First-principles data

low-density a-InGaZnO4 (ρ = 4.75 g/cm³), H atom (neighbours Ga at 1.82 Å (which has 3 O); nearest O at 2.50 and 2.68 Å; H at 0.884 Å) at an O vacancy holding two H (charge +1; as H2; the missing O was bonded to 2 In, 1 Ga and 1 Zn; nearest metals Zn at 2.2 Å, Ga at 2.3 Å, In at 2.6 Å, In at 2.6 Å and Ga at 3.2 Å); HSE06 on r2SCAN geometries (remark: a learned potential made the glass; this form is never the stable one in HSE06); net s spin on the atom (in its PAW sphere): 0.017 electrons
amorphous Ga-Zn oxide (Ga:Zn = 1:1), Zn atom (neighbours O at 1.99, 2.03, 2.05, 2.12 and 2.21 Å; nearest metal Ga at 2.97 Å; 4.72 Å from the defect) at an O vacancy (charge +1; the missing O was bonded to 2 Ga and 1 Zn; nearest metals Ga at 1.7 Å, Ga at 2.9 Å, Zn at 3.0 Å, Ga at 3.0 Å and Ga at 3.7 Å); HSE06 on r2SCAN geometries (remark: a learned potential made the glass; this form is never the stable one in HSE06); net s spin on the atom (in its PAW sphere): 0.003 electrons; net p spin on the atom (in its PAW sphere): 0.001 electrons; net d spin on the atom (in its PAW sphere): 0.001 electrons
amorphous mixed oxide of indium, gallium and zinc in the atomic proportions 1:2:1, H atom (neighbours Zn at 1.69 Å (which has 4 O); nearest O at 2.30 and 2.34 Å) with the most spin in its sphere at interstitial H (charge 0; as H on metal; nearest metals Zn at 1.7 Å, Zn at 2.6 Å, Ga at 2.9 Å, Ga at 3.2 Å and Zn at 3.3 Å); r²SCAN (remark: a learned potential made the glass; the structure isn't a minimum in HSE06; this form is never the stable one in HSE06); net s spin on the atom (in its PAW sphere): 0.247 electrons
amorphous mixed oxide of indium, gallium and zinc in the atomic proportions 2:3:1, Zn atom (neighbours O at 1.99, 2.01, 2.03 and 2.10 Å; H at 1.86 Å; nearest metal Ga at 2.81 Å; 1.86 Å from the defect) at interstitial H (charge 0; as H on metal; nearest metals Zn at 1.9 Å, Zn at 1.9 Å, In at 2.8 Å, In at 3.0 Å and Ga at 3.2 Å); LAK on r2SCAN geometries (remark: a learned potential made the glass; this form is never the stable one in HSE06); net s spin on the atom (in its PAW sphere): -0.006 electrons; net p spin on the atom (in its PAW sphere): 0.008 electrons; net d spin on the atom (in its PAW sphere): 0.059 electrons
amorphous mixed oxide of indium, gallium and zinc in the atomic proportions 3:1:2, O atom (neighbours In at 2.08 Å (which has 5 O), In at 2.08 Å (4 O), In at 2.18 Å (5 O); 3.31 Å from the defect) at an O vacancy (charge +1; the missing O was bonded to 2 In and 1 Ga; nearest metals In at 1.9 Å, In at 2.1 Å, Ga at 2.3 Å, In at 3.3 Å and In at 3.7 Å); HSE06 on r2SCAN geometries (remark: a learned potential made the glass; it may ionize in a larger cell; this form is never the stable one in HSE06); net s spin on the atom (in its PAW sphere): 0.005 electrons; net p spin on the atom (in its PAW sphere): 0.054 electrons
amorphous In-Ga-Zn oxide (In:Ga:Zn = 2:1:2), O atom (neighbours Zn at 1.90 Å (which has 3 O), In at 2.21 Å (4 O), In at 2.27 Å (4 O), In at 2.37 Å (6 O); 2.87 Å from the defect) at an O vacancy (charge +1; the missing O was bonded to 1 In and 3 Zn; nearest metals In at 2.2 Å, Zn at 2.2 Å, Zn at 2.3 Å, Zn at 2.5 Å and Zn at 3.7 Å); LAK on r2SCAN geometries (remark: a learned potential made the glass; it may ionize in a larger cell; this form is never the stable one in HSE06); net s spin on the atom (in its PAW sphere): 0.010 electrons; net p spin on the atom (in its PAW sphere): 0.062 electrons
amorphous mixed oxide of indium, gallium and zinc in the atomic proportions 5:1:6, Zn atom (neighbours O at 1.97, 2.02, 2.02 and 2.05 Å; H at 1.78 Å; nearest metal Zn at 2.76 Å; 1.78 Å from the defect) at interstitial H (charge 0; as H on metal; nearest metals Zn at 1.8 Å, Zn at 1.9 Å, In at 2.1 Å, Zn at 2.1 Å and In at 3.2 Å); LAK on r2SCAN geometries (remark: a learned potential made the glass; the structure isn't a minimum in HSE06; this form is never the stable one in HSE06); net s spin on the atom (in its PAW sphere): -0.006 electrons; net p spin on the atom (in its PAW sphere): -0.004 electrons; net d spin on the atom (in its PAW sphere): 0.059 electrons
amorphous Ga-Zn oxide (Ga:Zn = 1:5), O atom (neighbours Ga at 1.85 Å (which has 3 O), Zn at 1.97 Å (4 O), Zn at 2.03 Å (4 O), Zn at 2.04 Å (4 O); 2.83 Å from the defect) at an O vacancy (charge +1; the missing O was bonded to 1 Ga and 2 Zn; nearest metals Ga at 1.7 Å, Zn at 1.9 Å, Zn at 2.0 Å, Ga at 3.1 Å and Zn at 3.2 Å); r²SCAN (remark: a learned potential made the glass; this form is never the stable one in HSE06); net s spin on the atom (in its PAW sphere): 0.004 electrons; net p spin on the atom (in its PAW sphere): 0.048 electrons
amorphous mixed oxide of indium, gallium and zinc in the atomic proportions 3:2:1, O atom (neighbours Ga at 1.88 Å (which has 4 O), Ga at 1.91 Å (4 O), In at 2.13 Å (4 O); 3.24 Å from the defect) at an O vacancy (charge +1; the missing O was bonded to 3 In and 1 Ga; nearest metals In at 1.6 Å, Ga at 2.0 Å, In at 2.5 Å, In at 2.7 Å and Zn at 3.3 Å); LAK on r2SCAN geometries (remark: a learned potential made the glass; it may ionize in a larger cell; this form is never the stable one in HSE06); net s spin on the atom (in its PAW sphere): 0.006 electrons; net p spin on the atom (in its PAW sphere): 0.019 electrons
non-crystalline In-Ga oxide of metal composition In:Ga = 3:1, In atom (neighbours O at 2.11, 2.11, 2.17, 2.17 and 2.24 Å; nearest metal In at 3.09 Å; 2.2 Å from the defect) at an O vacancy (charge +1; the missing O was bonded to 4 In; nearest metals In at 2.0 Å, In at 2.2 Å, In at 2.3 Å, In at 3.0 Å and Ga at 3.2 Å); LAK on r2SCAN geometries (remark: a learned potential made the glass; it may ionize in a larger cell; this form is never the stable one in HSE06); net s spin on the atom (in its PAW sphere): 0.012 electrons; net p spin on the atom (in its PAW sphere): 0.007 electrons; net d spin on the atom (in its PAW sphere): 0.006 electrons
amorphous mixed oxide of indium, gallium and zinc in the atomic proportions 1:3:6, Zn atom (neighbours O at 1.87, 1.92 and 1.95 Å; nearest metal Zn at 2.86 Å; 2.2 Å from the defect) at an O vacancy (charge +1; the missing O was bonded to 1 Ga and 3 Zn; nearest metals Zn at 1.7 Å, Zn at 1.9 Å, Zn at 2.2 Å, Zn at 2.9 Å and Ga at 2.9 Å); LAK on r2SCAN geometries (remark: a learned potential made the glass; this form is never the stable one in HSE06); net s spin on the atom (in its PAW sphere): 0.018 electrons; net p spin on the atom (in its PAW sphere): 0.034 electrons; net d spin on the atom (in its PAW sphere): 0.016 electrons
amorphous Ga-Zn oxide (Ga:Zn = 5:1), Ga atom (neighbours O at 1.82, 1.85, 1.92, 1.98 and 2.20 Å; nearest metal Ga at 2.73 Å; 3.27 Å from the defect) at an O vacancy holding one H (charge 0; as H on metal; the missing O was bonded to 2 Ga and 2 Zn; nearest metals Zn at 1.8 Å, Ga at 1.9 Å, Zn at 2.2 Å, Ga at 2.3 Å and Ga at 3.2 Å); LAK on r2SCAN geometries (remark: a learned potential made the glass; this form is never the stable one in HSE06); net s spin on the atom (in its PAW sphere): -0.003 electrons; net p spin on the atom (in its PAW sphere): -0.004 electrons; net d spin on the atom (in its PAW sphere): 0.000 electrons